Calculated properties

DFT-r2SCAN run on CuMg2V2O8 (P21/c) finished: electron effective mass along [010] = 2.2 mₑ, me* (19° from [101]) = 3.8 mₑ, me* (22° from [10−1]) = 26 mₑ